DFT results

| compound | symmetry | functional | G [GPa] | E-modulus [GPa] |
|---|---|---|---|---|
| Al$_{4}$CO$_{4}$ | Cmc2$_{1}$, no. 36 | r2SCAN meta-GGA | 73.1 | 186 |
| orthorhombic CrB | - | GGA-PBE | 222.6 | 536 |
| Sc5B6C6 | P-31m | GGA-PBE | 191 | 441 |
| KBaAl$_{2}$Si$_{2}$ | P$\bar{3}$m1, no. 164 | r2SCAN meta-GGA | 31 | 74 |